DFT results

| Compound | Symmetry | Case | Method | Remark | Result |
|---|---|---|---|---|---|
| FrLuSe2 | No. 166 | - | HISS | - | computed smallest direct gap 3.186 eV |
| Sc4Se3SCl4 | No. 42 | - | HSE06+D3(BJ) | - | computed band gap 2.31 eV |
| In7As2Sb5 | No. 160 | uniaxially strained by +1.5% along [11-20] | revPBE0 | - | volume 33.9 Å³/atom |
| RbO2Cl | No. 63 | - | r2SCAN+D4 | - | volume 19.6 Å³/atom |
| PbGeP2 | No. 122 | - | MS2 | doubtful: it includes the strain energy of another functional's geometry | formation energy 0.13 eV/atom |
| Fe6TlGe | No. 123 | - | PBEsol | - | density of states within about 0.2 eV of the Fermi level 0.565 states/eV per atom; spin polarisation near the Fermi level -61.77 %; shear modulus (Hill average) 66.38 GPa; Young's modulus (Hill average) 178.0 GPa; elastic constant C11 246.5 GPa; elastic constant C12 139.5 GPa |
| ZrSn7O16 | P1 | - | HSE06 | - | computed band gap 2.91 eV |
| Ba2MgCu | No. 160 | - | optB88-vdW | - | formation energy -0.06 eV/atom |